{"compound": "Al-terminated NiAl(100) slab with W substituted at one Al site 2.9 Å below the surface", "method": "RPBE on rescaled rev-vdW-DF2 geometries", "remark": "the same calculation in rev-vdW-DF2 missed its lab check on pure metals", "segregation energy (from the like site 5.7 Å deep, negative if this site is favored) [eV]": -0.14}